crystal	space group	case	functional	remark	result
3C-carborundum	F-43m	Ni-on-Si substitution (Ni_Si), 3C polytype, charge -1, spin 3/2, about Td symmetry	r2SCAN on HSE06 geometries	-	N↑ − N↓ summed over all C atoms 1.24 electrons; N↑ − N↓ summed over all Ni atoms 1.54 electrons; N↑ − N↓ summed over all Si atoms 0.22 electrons
hydroxylated α-Al2O3 (0001) with a bridging OH density of 15.3 nm⁻²	-	reaction O-H* + SiMe(NMe2)3 → O-SiMe(NMe2)2* + HNMe2 (first ligand exchange), 1.37 nm² cell	RPBE//r2SCAN+rVV10	r2SCAN+rVV10 missed its lab check on barriers	reaction barrier with respect to the adsorbed initial state 3.19 eV; barrier height measured from the separated reactants 3.60 eV; reverse activation energy relative to the adsorbed products 2.76 eV; overall kinetic barrier (largest E_later − E_earlier over all pairs of states, counting desorption) 3.60 eV